Computed values

Task: estimate the r2SCAN+SOC result for the (010) surface of Cu2HgSiSeTe3 (Cm) (4.3 Å film) (remark: doubtful: it includes the strain energy of another functional's geometry).
Answer: E_surf 0.33 J/m²

Q: What does PBEsol give for WPt4 (I4/m)?
A: The volume is 15.0 Å^3/atom.